With r2SCAN+rVV10, we obtain for CdIn4Sb4S (Cm) a shear modulus μ of 21 GPa and a Young modulus of 55 GPa.
Calculations on Fe₃NiSi (R-3m, rhombohedral) with DFT-r2SCAN yield a shear modulus μ of 54 GPa and a Young modulus of 148 GPa.
With r2SCAN+rVV10, we obtain for Sb2Se5 (Fdd2) a shear modulus μ of 11 GPa and a Young modulus of 27 GPa.
Calculations on inverse spinel NiAl₂O₄ (Imma, orthorhombic) with r2SCAN+U yield a shear modulus μ of 82 GPa and a Young modulus of 218 GPa.
Calculations on YFe4B (P6/mmm) with DFT-r2SCAN yield a shear modulus μ of 88 GPa and a Young modulus of 221 GPa.
Calculations on Cu2InBS4 (I-42m) with DFT-r2SCAN yield a shear modulus μ of 40 GPa and a Young modulus of 106 GPa.
With DFT-r2SCAN, we obtain for Cr₂TiSe₄ (C2/m, monoclinic) a shear modulus μ of 44 GPa and a Young modulus of 110 GPa.
With DFT-r2SCAN, we obtain for MnSn₂O₆ (P4₂/mnm, tetragonal) a shear modulus μ of 107 GPa and a Young modulus of 276 GPa.
Calculations on SrMn₄O₈ (C2/m, monoclinic) with r2SCAN+U yield a shear modulus μ of 46 GPa and a Young modulus of 116 GPa.
With DFT-r2SCAN, we obtain for beta-Ti₃Au (spin-paired calculation) a shear modulus μ of 77.1 GPa and a Young modulus of 197 GPa.
With DFT-r2SCAN, we obtain for Ti₆CN₂ (P4₂/mnm, tetragonal) a shear modulus μ of 131 GPa and a Young modulus of 326 GPa.
Calculations on Cs₃IrO₄ (I4/mmm, tetragonal) with DFT-r2SCAN yield a shear modulus μ of 16 GPa and a Young modulus of 42 GPa.
With DFT-r2SCAN, we obtain for Fe7Zn (P4/mmm) a shear modulus μ of 51 GPa and a Young modulus of 137 GPa.
With DFT-r2SCAN, we obtain for ScNiSn (Pnma, orthorhombic) a shear modulus μ of 44 GPa and a Young modulus of 115 GPa.
Calculations on tetragonal antiperovskite Cr₃AsN with DFT-r2SCAN yield a shear modulus μ of 97 GPa and a Young modulus of 240 GPa.
With DFT-r2SCAN, we obtain for GdAuTe₂ (P3m1, trigonal) a shear modulus μ of 16 GPa and a Young modulus of 44 GPa.
Calculations on V₂ZnC (P6₃/mmc, hexagonal) with DFT-r2SCAN yield a shear modulus μ of 110 GPa and a Young modulus of 273 GPa.
With DFT-r2SCAN, we obtain for ZnSb₂O₅ (Pbca, orthorhombic) a shear modulus μ of 33 GPa and a Young modulus of 89 GPa.
Calculations on TiMoN₂ (P4/mmm, tetragonal) with DFT-r2SCAN yield a shear modulus μ of 137 GPa and a Young modulus of 355 GPa.
Calculations on YSb₃S₆ (P2₁/m, monoclinic) with r2SCAN+rVV10 yield a shear modulus μ of 20 GPa and a Young modulus of 51 GPa.
Calculations on Rb₃GaF₆ (Fm-3m, cubic) with DFT-r2SCAN yield a shear modulus μ of 10 GPa and a Young modulus of 28 GPa.
Calculations on LaVGe3 (P63/mmc) with DFT-PBEsol yield a shear modulus μ of 77 GPa and a Young modulus of 188 GPa.
With r2SCAN+rVV10, we obtain for rock-salt ScBi (Fm-3m, cubic) a shear modulus μ of 37.6 GPa and a Young modulus of 94.8 GPa.
Calculations on PbTe₂ (I4/mcm, tetragonal) with r2SCAN+rVV10 yield a shear modulus μ of 18 GPa and a Young modulus of 47 GPa.